Simulation summary

## zinc-blende CdS (F-43m), Y on Cd's site
HSE06 results
remark: further charges may be stable
(+1/0) defect level above the top of the valence band: 2.08 eV
(+1/0) defect level below the bottom of the conduction band: 0.03 eV

## Te2SO7 (#31), C incorporated on the O sublattice, Wyckoff site 2a, x = 0, y = 0.36, z = 0.22
HSE06 results
remark: The perfect crystal gains by a distortion that a defect or a carrier set off in another calculation, so it is probably unstable at 0 K, and these numbers are for the undistorted form
(+2/0) defect level above the top of the valence band: 2.09 eV
(+2/0) defect level below the bottom of the conduction band: 2.36 eV
(0/-1) defect level above the top of the valence band: 2.28 eV
(0/-1) defect level below the bottom of the conduction band: 2.17 eV
(-1/-2) defect level above the top of the valence band: 2.42 eV
(-1/-2) defect level below the bottom of the conduction band: 2.03 eV

## monoclinic zirconia, Ca incorporated on the Zr sublattice paired with the O vacancy
HSE06 results
remark: the host may rearrange around Ca_Zr–v_O(+2); a lower state of Ca_Zr–v_O(+2) may be missing
(+2/0) defect level above the top of the valence band: 0.96 eV
(+2/0) defect level below the bottom of the conduction band: 4.24 eV

## Cu2BeSiS4 (I-42m), N on S's site
HSE06 results
(0/-1) defect level above the top of the valence band: 0.54 eV
(0/-1) defect level below the bottom of the conduction band: 2.17 eV